| formula | space group | functional | volume per atom [A^3/atom] |
|---|---|---|---|
| V2CO | R-3m | MACE-MPA-0 (machine-learned potential) | 10.8 |